Computed values

Formula  Symmetry  expt.  Functional  Result
Tl2I3O3  Cm  -  r2SCAN+rVV10  crystal density 6.52 g/cm3; decomposition energy (negative if stable) 31 meV/atom; cohesive energy per atom 2.74 eV per atom
TlCu2S2  I4/mmm  -  r2SCAN  crystal density 6.80 g/cm3; decomposition energy (negative if stable) -10 meV/atom; electronic density of states at the Fermi level N(E_F) 0.51 per eV per atom
Li3Sn  R-3m  -  r2SCAN  crystal density 3.23 g/cm3; decomposition energy (negative if stable) 56 meV/atom; cohesive energy per atom 2.37 eV per atom; electronic density of states at the Fermi level N(E_F) 0.27 per eV per atom
LiGeSbTe3  Cc  -  r2SCAN+rVV10  crystal density 5.73 g/cm3; decomposition energy (negative if stable) 24 meV/atom; cohesive energy per atom 3.01 eV per atom
orthorhombic Sr₄Zr₃C₁₀N₂₀  P2₁2₁2  -  r2SCAN  crystal density 2.81 g/cm3; decomposition energy (negative if stable) 23 meV/atom; cohesive energy per atom 6.07 eV per atom
Sr2HgMoO6  P21/c  -  r2SCAN  crystal density 6.63 g/cm3; decomposition energy (negative if stable) 115 meV/atom; cohesive energy per atom 4.96 eV per atom
SiOF2  Cmcm  -  r2SCAN+rVV10  crystal density 2.66 g/cm3; cohesive energy per atom 5.65 eV per atom
triclinic LiBrO₃·H₂O  P1  -  rev-vdW-DF2  crystal density 2.71 g/cm3
Hf2Re  I4/mmm  -  PBEsol  crystal density 16.15 g/cm3; electronic density of states at the Fermi level N(E_F) 1.20 per eV per atom
BaAu2Bi2  Cmmm  -  PBE  crystal density 10.70 g/cm3; decomposition energy (negative if stable) 125 meV/atom; cohesive energy per atom 3.02 eV per atom; electronic density of states at the Fermi level N(E_F) 0.49 per eV per atom
tetragonal AgLuSe₂  P-42₁m  AgLuSe2 (orthorhombic, AgErSe2 type, P212121): density 7.64 g/cm³ (X-ray density)  r2SCAN  crystal density 7.79 g/cm3; decomposition energy (negative if stable) 5 meV/atom; cohesive energy per atom 4.42 eV per atom
orthorhombic Rb₂P₃  Fmmm  -  r2SCAN  crystal density 2.72 g/cm3; decomposition energy (negative if stable) -50 meV/atom; cohesive energy per atom 2.90 eV per atom
Zn2SiO4  I-42d  Zn2SiO4 (willemite, R-3): density 3.9 g/cm³  r2SCAN  crystal density 4.67 g/cm3; decomposition energy (negative if stable) 15 meV/atom; cohesive energy per atom 4.96 eV per atom
rhombohedral AlZnPS  R3m  -  r2SCAN  crystal density 3.22 g/cm3; decomposition energy (negative if stable) -6 meV/atom; cohesive energy per atom 3.72 eV per atom
monoclinic Be₂Cs₂O₃  P2₁/c  -  r2SCAN+rVV10  crystal density 3.95 g/cm3; decomposition energy (negative if stable) 45 meV/atom; cohesive energy per atom 4.84 eV per atom
tetragonal PbTeO₃  -  PbTeO3 (plumbotellurite): density 7.16 g/cm³ (X-ray)  r2SCAN  crystal density 7.37 g/cm3; decomposition energy (negative if stable) -10 meV/atom; cohesive energy per atom 3.94 eV per atom